Calculated properties

| Formula | Space group | Case | Theory | Remark | Result |
|---|---|---|---|---|---|
| CuI with a CuBr content of 20% and lithium doping of 10^16.5 cm⁻³, for a growth temperature of 350 °C and an anion share of 1 | - | - | VASP (PBEsol with hybrid band edges) | - | log10 of the p-type carrier density in 1/cm³ 19.19; log₁₀ of the charge carried by compensating defects in e per cm³ 18.25 |
| magnesium-doped GaN with a dopant concentration of 10^15.3 cm⁻³, annealed at 950 °C after growth at 1090 °C, an anion share of 1 and a hydrogen partial pressure of 10^0 bar | - | - | Our DFT code (r2SCAN) | hydrogen from H2 or its compound with the anion, whichever gives it the lower chemical potential | E$_{F}$(300 K) 0.282 eV; acceptor transition level relative to the VBM 0.218 eV |
| four-coordinate vacancy with one Mg neighbor in the polar phase of HfO$_{2}$ at a relative chemical potential Δμ(O) of −4.5 eV | - | - | VASP (PBEsol, Makov-Payne) | - | energy depth of the first captured electron 1.32 eV; U parameter of the defect centre 0.242 eV |
| Hf$_{3}$In$_{6}$Sn$_{3}$B$_{4}$ | P$\bar{3}$m1, #164 | - | DFT (r2SCAN) | - | net magnetization 0.00 μB per atom |
| TiN electrode on a HfO$_{2}$/SiO$_{2}$ bilayer (1.9 nm/0.7 nm) with an oxygen plane containing 3 nitrogen and a contact plane containing 1 aluminum and 3 gallium | - | - | DFT-PBEsol | - | work of separation (WoS) 5.68 J/m² |
| AcNiSi | P4/nmm, #129 | - | r2SCAN+rVV10 | - | ρ$_{calc}$ 7.98 g/cm³; cohesive energy E$_{c}$ 5.14 eV atom⁻¹; Fermi-level density of states 0.59 per eV per atom |
| ThTa$_{2}$O$_{4}$N$_{2}$ | C2/m, #12 | (20$\bar{1}$) surface plane | r2SCAN+rVV10 | - | E$_{vac}$ − E$_{VBM}$ (semilocal DFT) 6.53 eV; electron affinity E$_{ea}$ calculated with a semilocal XC functional 3.69 eV |
| YZrPd$_{2}$ | Pmmn, #59 | - | DFT (r2SCAN) | - | calculated bandgap 0.00 eV |